A (010) slab of Pt5AgZn6 (Cmmm, orthorhombic) (t_film = 6.0 Å) was studied in DFT-PBEsol, where its calculated bandgap energy equals 0.00 eV.

A (11-20) slab of TiNb3CN3 (R3m, rhombohedral) (t_film = 7.7 Å) was studied in HSE03, where its calculated bandgap energy equals 0.00 eV.

Within DFT-HSE06, a (001) slab of Ta3Nb8 (C2/m, monoclinic) (t_film = 6.2 Å) is found to have a calculated bandgap energy of 0.00 eV.

Within HSE12, ordered CuAlTe0.5Se0.5S (P1, triclinic) is found to have a calculated bandgap energy of 2.65 eV.

A (110) thin film of VIr8 (film thickness ~11 Å, {100}-oriented with respect to the parent cubic axes, Rh in place of the outermost Ir) was studied in DFT-HSE06, where its calculated bandgap energy equals 0.00 eV.

B1 lanthanum monotelluride was studied in DFT-HSE06, where its calculated bandgap energy equals 0.00 eV. Experimentally, it has a band gap of 0 eV (NaCl type, a metal, no gap).

Fe5Si (P-3m1) was studied in DFT-r2SCAN, where its calculated bandgap energy equals 0.00 eV.

A (001) slab of Ag3Sn4 (C2/m, monoclinic) (t_film = 16.6 Å) was studied in HSE12s, where its calculated bandgap energy equals 0.00 eV.

Within DFT-r2SCAN, a (110) slab of CaRhN (P4/mmm, tetragonal) (t_film = 7.5 Å) is found to have a calculated bandgap energy of 0.00 eV.

Within HSE03, Nb5Mo4Al (P4/mmm) is found to have a calculated bandgap energy of 0.00 eV.

Within r2SCAN+SOC, AgZn2 (P63/mmc, hexagonal) is found to have a calculated bandgap energy of 0.00 eV.

Within DFT-PBEsol, ScNi4Au (F-43m) is found to have a calculated bandgap energy of 0.00 eV.

Within DFT-PBEsol, rubidium niobate (R3m, rhombohedral) is found to have a calculated bandgap energy of 2.44 eV.

Within DFT-r2SCAN, the (110) surface of Mn3Fe4 (C2/m) (3.8 Å film) is found to have a calculated bandgap energy of 0.00 eV.

Within HISS, a (010) thin film of Cu5Sb (approximately 8 Å thick, with Bi on the outermost Sb sites) is found to have a calculated bandgap energy of 0.00 eV.

Within DFT-r2SCAN, a (010) slab of barium azide (P21/m, monoclinic) (t_film = 6.5 Å) is found to have a calculated bandgap energy of 4.25 eV.

Within DFT-HSE06, IrAu5 (P-1, triclinic) is found to have a calculated bandgap energy of 0.00 eV.

Within DFT-r2SCAN, the (010) surface of LuSeO3Cl (Pnma) (6.8 Å film) is found to have a calculated bandgap energy of 5.01 eV.

LiTiRhPb (F-43m, cubic) was studied in DFT-HSE06, where its calculated bandgap energy equals 1.48 eV.

Within HSE03, a sheet of V3CrSe8 (R-3m) (2 layers) is found to have a calculated bandgap energy of 0.00 eV.

Within mBEEF, ZrMoGe (Pnma) is found to have a calculated bandgap energy of 0.00 eV.

ordered Hg0.5Zn0.5S0.75Te0.25 (P3m1, trigonal) was studied in DFT-HSE06, where its calculated bandgap energy equals 0.00 eV.

TaMoS2Se2 (P2/m) was studied in HSEsol, where its calculated bandgap energy equals 0.00 eV.

Y2ZrCo2 (Immm, orthorhombic) was studied in DFT-r2SCAN, where its calculated bandgap energy equals 0.00 eV.